First-principles data

In the lab, SnS2 (P-3m1) shows an electron affinity of 4.16 eV (single crystal, 300 K, slight surface contamination, possible band bending, XPS and IPES). A 2D sheet of 1T-SnS2 (number of layers: 1) was studied in LDA, where its electron affinity equals 5.5 eV.

Sb substituting for Sn in SnSi2Ge3 (P3m1) (1 in 4) was studied in PBEsol, where its lattice constant a equals 4.061 Å, its lattice constant c equals 9.968 Å, its mean distance from the doped site to its 4 nearest neighbours equals 2.633 Å and its change in volume per atom equals 0.307 %.